When the reaction [C4H10O2Si]H* + HfCl4 → [C4H10O2Si]HfCl3* + HCl at a full inhibitor layer of butyltrihydroxysilane (bound by Si(nBu)(OH)3 + H* → SiC4H11O2* + H2O; 2.8 per nm²), less one molecule per cell, on amorphous SiO$_{2}$ with 4.1 OH per 100 Å² of surface (lateral cell area 1.45 nm², under 10 Pa of gas) is calculated with transition-state theory on ωB97M-V//r²SCAN+rVV10 (remark: not checked against measurements; one patch of a glass that a learned potential made; the slab has a lower form; with estimated vibrations), the log10 of the net rate per site in s⁻¹, ignoring competing reactions (150 °C) is 3.6, the log10 of the net rate per site in s⁻¹, ignoring competing reactions (250 °C) is 4.1 and the log10 of the net rate per site in s⁻¹, ignoring competing reactions (350 °C) is 4.1.